## gaseous TaCl4(SMe), name: tetrachloro(methanethiolato)tantalum
ωB97M-V//ωB97X-D3(BJ) results
Ta 5d AO contribution to the excess-electron MO (optimized anion): 70 %
Cl 3p AO contribution to the excess-electron MO (optimized anion): 19 %
share of the attached electron's orbital in the relaxed anion not accounted for by the isolated atoms' occupied shells: 7 %
r_rms (added-electron orbital, anion at its optimized geometry): 1.8 Å

## gaseous TaCl2I, name: dichloroiodotantalum
ωB97M-V//ωB97X-D3(BJ) results
Ta 5d AO contribution to the excess-electron MO (optimized anion): 83 %
Cl 3p AO contribution to the excess-electron MO (optimized anion): 12 %
share of the attached electron's orbital in the relaxed anion not accounted for by the isolated atoms' occupied shells: 5 %
r_rms (added-electron orbital, anion at its optimized geometry): 1.5 Å

## gaseous Ta(NtBu)(OH)3, name: (tert-butylimido)trihydroxotantalum
ωB97M-V//ωB97X-D3(BJ) results
remark: the ion is at best metastable
Ta 5d AO contribution to the excess-electron MO (optimized anion): 58 %
Ta 6s AO contribution to the excess-electron MO (optimized anion): 21 %
O 2p AO contribution to the excess-electron MO (optimized anion): 6 %
share of the attached electron's orbital in the relaxed anion not accounted for by the isolated atoms' occupied shells: 7 %
r_rms (added-electron orbital, anion at its optimized geometry): 1.9 Å

## gaseous TaO(OMe)3, name: trimethoxooxotantalum
ωB97M-V//ωB97X-D3(BJ) results
remark: the ion is at best metastable
Ta 5d AO contribution to the excess-electron MO (optimized anion): 51 %
Ta 6s AO contribution to the excess-electron MO (optimized anion): 26 %
O 2p AO contribution to the excess-electron MO (optimized anion): 14 %
share of the attached electron's orbital in the relaxed anion not accounted for by the isolated atoms' occupied shells: 6 %
r_rms (added-electron orbital, anion at its optimized geometry): 1.8 Å

## gaseous Ta(NH2), name: amidotantalum
ωB97M-V//ωB97X-D3(BJ) results
Ta 5d AO contribution to the excess-electron MO (optimized anion): 99 %
r_rms (added-electron orbital, anion at its optimized geometry): 1.5 Å

## gaseous Ta(NtBu)F2, name: (tert-butylimido)difluorotantalum
ωB97M-V//ωB97X-D3(BJ) results
Ta 5d AO contribution to the excess-electron MO (optimized anion): 52 %
Ta 6s AO contribution to the excess-electron MO (optimized anion): 46 %
r_rms (added-electron orbital, anion at its optimized geometry): 1.9 Å

## gaseous TaHF3, name: trifluorohydridotantalum
ωB97M-V//ωB97X-D3(BJ) results
Ta 5d AO contribution to the excess-electron MO (optimized anion): 66 %
Ta 6s AO contribution to the excess-electron MO (optimized anion): 30 %
r_rms (added-electron orbital, anion at its optimized geometry): 1.6 Å